Calculated properties

compound & space group & case & method & density of states within about 0.4 eV of the Fermi level [states/eV per atom] \\
\hline
ZrY₃O & R3̄m & tungsten substitutional on zirconium (WZr), 1 of 7 replaced & DFT-r2SCAN & 1.082 \\